Calculated properties

Compound & Space group & Method & WF [eV] \\
\hline
PdBa (10-10) surface & P6$_3$/mmc, no. 194 & DFT-PBE & 1.87 \\